Simulation summary

Within RPBE//r²SCAN+rVV10, the clean Mo(110) surface after uptake of 4.8 N atoms/nm² (0.84 nm² surface cell) (remark: r2SCAN+rVV10 missed its lab check on level shifts) is found to have an electron work function of 4.66 eV and a modification-induced work function change, ΔΦ of 0.27 eV.
pseudomorphic Ti on clean ZrN(100) (3 ML film) was studied in r²SCAN+rVV10, where its electron work function equals 3.34 eV, its min. distance, first deposited layer to substrate nitrogen atoms equals 2.06 Å, its absolute Hirshfeld spin moment per atom of the top layer equals 0.00 Bohr magnetons and its first moment of the top layer's d-projected DOS relative to E_F equals 1.14 eV.
A free-standing 0.49 nm diameter [110] nanowire of RhAl (space group Pm-3m) (6 atoms per repeat, as Al3Rh3) was studied in r²SCAN (remark: this method missed its lab check on elements' work functions; counted from a Fermi level inside its gap), where its Φ equals 4.42 eV.
pseudomorphic V on TiN(111) with 1 ML O in place of the next N layer (θ = 1 ML) was studied in r²SCAN+rVV10 (remark: an idealized termination), where its electron work function equals 3.78 eV, its min. distance, first deposited layer to substrate oxygen atoms equals 1.94 Å, its q_Bader per atom (first layer) equals 0.36 e, its absolute Hirshfeld spin moment per atom of the top layer equals 2.85 Bohr magnetons and its first moment of the top layer's d-projected DOS relative to E_F equals 1.06 eV.
Within rev-vdW-DF2, C₂H₅ on Ru(0001) (surface cell area 1.02 nm²) is found to have a work function Φ at 1.0 nm⁻² of 4.77 eV, a mean net charge per adsorbate from Bader analysis, coverage 1.0 per nm² of -0.26 e, a work function Φ at 2.9 nm⁻² of 4.01 eV, a mean net charge per adsorbate from Bader analysis, coverage 2.9 per nm² of -0.30 e, a work function Φ at 3.9 nm⁻² of 3.75 eV and a mean net charge per adsorbate from Bader analysis, coverage 3.9 per nm² of -0.31 e.
Within rev-vdW-DF2, SiH on Ir(211) (surface cell area 1.09 nm²) (remark: at best metastable in rev-vdW-DF2) is found to have a work function Φ at 14.6 nm⁻² of 4.16 eV and a mean net charge per adsorbate from Bader analysis, coverage 14.6 per nm² of 0.79 e.
CN on Cu(111) (surface cell area 0.9 nm²) was studied in rev-vdW-DF2, where its work function Φ at 8.9 nm⁻² equals 8.46 eV, its mean net charge per adsorbate from Bader analysis, coverage 8.9 per nm² equals -0.47 e, its work function Φ at 10.0 nm⁻² equals 8.68 eV and its mean net charge per adsorbate from Bader analysis, coverage 10.0 per nm² equals -0.46 e.
Within RPBE on rescaled r²SCAN geometries, an unsupported Ø 0.59 nm nanowire with [100] axial orientation, made of TiSi (space group Pnma, #62) (12 atoms per unit cell, composition Ti₆Si₆) (remark: this method missed its lab check on elements' work functions; partly reconstructed from the ideal cut; counted from a Fermi level inside its gap) is found to have a Φ of 3.61 eV.